Calculated properties

We ran hybrid DFT (HSE06) on an O-vacancy defect near the HfO$_{2}$(100) (orthorhombic)/Al$_{2}$O$_{3}$ (amorphous) interface (5.9 Å into the orthorhombic HfO2 from interface 1, at a site bonded to 3 Hf) (remark: one site in one model; a metastable level; this method missed its lab check) and found that its vertical level above valence band of orthorhombic HfO2 (charge -1 to -2) is 5.94 eV, its relaxation energy after the vertical transition (charge -1 to -2) is 0.80 eV, its vertical level above valence band of orthorhombic HfO2 (charge -2 to -1) is 4.29 eV, its relaxation energy after the vertical transition (charge -2 to -1) is 0.84 eV and its mass-weighted displacement ΔQ between the charge states (-1/-2) is 3.1 amu^½ Å.